DFT results

compound, symmetry, system, method, density of states within about 0.2 eV of the Fermi energy [states/eV per atom]
Mg₃Ga(311), #221, 11.7 Å thick, v2-sregTM, 0.415
Au₇Zn₂Ga₂(010), #44, 18.5 Å thick, r²SCAN, 0.272
NbRhAu(110), #107, 4.7 Å thick, HSE, 0.540
rock-salt indium monoarsenide(110), #225, 4.0 Å thick, HSE, 0.216